First-principles data

PrSbO4 [P21/c]
functional: HSE06
remark: 4f levels left out
theoretical energy gap: 4.08 eV

perovskite CaRuO3 (121)
functional: r2SCAN
adsorption energy of the undissociated H2 molecule with the r²SCAN meta-GGA: -0.38 eV

AgCd2AlTe4 [I-42m], (102) surface
functional: r2SCAN+rVV10
surface energy: 0.42 J/m^2

Rb6Si2O7 [P21/c]
functional: r2SCAN
bulk elastic modulus: 42 GPa

KSbSe2 [P-1]
functional: r2SCAN+rVV10
E_form: -0.81 eV per atom

ilmenite-type CaSnO3
functional: HSE06 (on a learned potential's structures, which DFT didn't relax again where its forces were small, with any size correction from that potential's own relaxations, and in HSE06's lattice)
HSE06 migration barrier of interstitial H along the lowest-energy path: 0.836 eV

monoclinic Cr1 Se4 Te1 [P2/m, #10]
functional: vdW-DF-cx
magnetic moment per atom: 0.36 μB/atom

Ag4In3Sb(SeO4)8 [C2/m]
functional: r2SCANh
theoretical energy gap: 2.62 eV